* gaseous Mn(OAc)2, name: bis(acetato)manganese: ωB97X-D3(BJ) Hirshfeld charge on the Mn atom 0.57 e, Hirshfeld charge on each acetato ligand -0.28 e, Hirshfeld spin population on the Mn atom 4.69, Hirshfeld spin population on each acetato ligand 0.15
* gaseous MnI3, name: manganese triiodide: ωB97X-D3(BJ) Hirshfeld charge on the Mn atom 0.30 e, least positive Hirshfeld charge on one I atom -0.24 e, most positive Hirshfeld charge on one I atom -0.03 e, Hirshfeld spin population on the Mn atom 4.59, lowest Hirshfeld spin population on one I atom -0.36, highest Hirshfeld spin population on one I atom 0.14